Simulation summary

At the level of a mean-field microkinetic model on r²SCAN+rVV10//rev-vdW-DF2 (worse than guessing on published processes), thermal ALD of ScSi on Sc/Si-terminated ScSi(010) (axes c < a < b) from ScCp3, then SiH4 (doses: 10 Pa for 2 s then 100 Pa for 10 s, with 5 s purges) (remark: this model missed its lab check; the model has no silicide that is richer in Si; the precursor already loosens a ligand as it lands; the model has no sink for the precursor's carbon, so any that stays limits growth; no growth of ScSi, with solid SiC favoured; that may be false, as this functional puts deposition too far uphill) shows a net Sc growth per cycle (200 °C) of 0.00 atoms/nm², a net Sc growth per cycle (300 °C) of 0.00 atoms/nm² and a net Sc growth per cycle (400 °C) of 0.00 atoms/nm².